DFT results

| Formula | System | Functional | Remark | Result |
|---|---|---|---|---|
| bare InP(110) | surface In atom (bonded to 3 P, and to O of the adsorbate; 0.5 Å below the adsorbate-free surface's top heavy atom) beside intact adsorbed iPrOH, coverage 0.68 per nm² | HSE06 ΔSCF on r2SCAN+rVV10 geometries | its lab check passed, but had no case like this | ΔBE(In 3d5/2) vs. the substrate peak 0.13 eV |
| bare bixbyite In2O3(111) | surface In atom (bonded to 5 O, and to N of the adsorbate; 1.0 Å below the adsorbate-free surface's top heavy atom; one of 2 alike) beside intact adsorbed SiMe2(NMe2)2, coverage 0.56 per nm² | r2SCAN ΔSCF on r2SCAN+rVV10 geometries | its lab check passed, but had no case like this | ΔBE(In 3d5/2) vs. the substrate peak 0.11 eV; initial-state contribution to the substrate-referenced indium 3d5/2 binding-energy shift 0.08 eV; ΔBE_final(In 3d5/2) vs. substrate peak 0.03 eV |
| unpassivated germanium (100) in the p(2×2) tilted-dimer structure | In atom (in CH3In; bonded to C, and to 2 Ge of the surface) of the adsorbed product of the step InMe2* → InMe* + Me* (earlier: InMe3 dissociates at its bond to Me), coverage 0.78 × 10¹⁴ cm⁻² | PBEsol ΔSCF on r2SCAN+rVV10 geometries | not checked against measurements; the product may have lower forms | core-level shift (CLS) of In 3d5/2 relative to indium coordinated by 3 C in a free trimethylindium molecule -1.59 eV |
| hydroxylated α-Al2O3(0001), with 15.3 bridging OH per nm² | In atom (bonded to 3 I, and to 3 O of the surface) of intact adsorbed InI3, coverage 0.73 per nm² | PBEsol ΔSCF on r2SCAN+rVV10 geometries | not checked against measurements | XPS chemical shift of In 3d5/2 vs. In bonded to 3 I in InI₃(g) -3.26 eV |
| (0001)-oriented AlN with three-quarters of a monolayer of fluorine atoms, referenced to the topmost aluminum layer | In atom (bonded to 2 C, and to F of the surface) of intact adsorbed InMe3, coverage 1.00 × 10¹⁴ cm⁻² | HSE06 ΔSCF on r2SCAN+rVV10 geometries | not checked against measurements; the slab has an unscreened polarization field; partly dissociated, with a bond stretched by over 18%; at best metastable, as a reacted form is lower; a bond of the surface opens | core-level shift (CLS) of In 3d5/2 relative to indium coordinated by 3 C in a free trimethylindium molecule 1.79 eV |